Computed values

LDA gives Hg replacing Zn (HgZn) in Cs$_{3}$ZnH$_{5}$ (space group I4/mcm) (1 out of 4) (remark: doubtful: it includes the strain energy of another functional's geometry) an energy of substitution of 0.59 eV.
HSE06 gives Ti replacing Sc (TiSc) (site 1 of 3) in ScAlN$_{2}$ (space group P4mm) (1 out of 12) (remark: doubtful: it includes the strain energy of another functional's geometry) an energy of substitution of 0.42 eV.
SevenNet-0 (machine-learned potential) gives B replacing O (BO) (site 2 of 2) in KSrNb$_{2}$O$_{6}$ (space group Cmmm) (1 out of 18) an energy of substitution of 6.55 eV.
PBEsol predicts that Fe replacing Au (FeAu) in Ni$_{3}$AuO (space group Pm$\bar{3}$m) (1 out of 7) has an energy of substitution of 0.59 eV.